r2SCAN+rVV10 gives trigonal Bi$_2$VSbO$_6$(SeO$_4$)$_2$ in P-31c, trigonal a compression modulus of 58 GPa.
DFT-r2SCAN gives 6H-perovskite Ba$_3$LaRu$_2$O$_9$ a theoretical energy band gap of 0.8 eV.
r2SCAN+rVV10 gives lithium nitrate in #212 a theoretical E$_g$ (direct) of 4.40 eV.
r2SCAN+rVV10 gives Sr4LaAsSe4 in I4/m a ΔE$_f$ of -2.2 eV/atom.
RPBE predicts that the (010) orthorhombic Ti$_3$Pt$_7$Cu$_4$ surface in Cmmm, orthorhombic (slab: large) has a RPBE adsorption energy of H of -0.61 eV, an E$_{ads}$ of CO (RPBE) of -1.08 eV and a RPBE-calculated ΔE$_{ads}$(H) − ΔE$_{ads}$(CO) of 0.47 eV.
DFT-r2SCAN predicts that rutile germanium dioxide in P4$_2$/mnm, tetragonal has a magnetization M of 0.0 μB/atom.
r2SCAN+rVV10 gives tetragonal La$_2$SiO$_4$(SO$_4$) in I-4, tetragonal a compression modulus of 149 GPa.
DFT-r2SCAN predicts that cubic BaCuGa in P2$_1$3, cubic has a magnetization M of 0.0 μB/atom.